| formula | system | theory | remark | ΔE_seg (reference: most stable solute site in bulk Ru, negative = segregation favored) [eV] |
|---|---|---|---|---|
| boundary diffusion of Cu in hcp Ru along the (10-11)[1-210] symmetric tilt boundary | - | DFT-PBEsol | the same calculation in r2SCAN missed its lab check | -0.56 |
| P diffusion along the coincidence interface of Ru(0001) with O-terminated α-quartz SiO2(0001) | matched at 13:4 surface cells, rotated by 13.9°, SiO2 strained by -0.9% and -0.9% | RPBE | the same calculation in r2SCAN missed its lab check; an idealized interface | -1.86 |
| F diffusion along the coincidence-site-lattice interface between Ru(0001) and Ti-terminated TiN(111) | matched at 16:13 surface cells, rotated by 13.9°, TiN strained by 0.3% and 0.3% | DFT-PBEsol | the same calculation in r2SCAN missed its lab check; an idealized interface | -3.61 |
| H diffusion along the coincidence interface of Ru(0001) with two sheets of graphene | matched at 13:16 surface cells, rotated by 13.9°, graphene strained by -1% and -1% | r2SCAN+rVV10 | the same calculation in r2SCAN missed its lab check; an idealized interface | -0.49 |